Computed values

formula  symmetry  system  theory  result
C4MoSi2Ti5  P3m1  Ga substituting for Si (next to 3 Mo and 3 Ti), 1 in every 8 substituted  r2SCAN  density of states N(E) averaged over approximately E_F ± 0.4 eV 0.302 states/eV per atom
O8Ti3W  C2  N substituting for O (site 3 of 3), 1 in every 24 substituted  PBEsol  density of states N(E) averaged over approximately E_F ± 0.4 eV 0.578 states/eV per atom; spin polarisation in the vicinity of the Fermi level 17.32 %; net μ_spin per cell 2.05 μB; maximum local spin moment 0.191 μB
AgPt5Si  P4/mmm  Al substituting for Si, 1 in every 4 substituted  r2SCAN  density of states N(E) averaged over approximately E_F ± 0.4 eV 0.689 states/eV per atom
Nb2PdSi2  P4/mbm  -  PBEsol  density of states N(E) averaged over approximately E_F ± 0.4 eV 0.549 states/eV per atom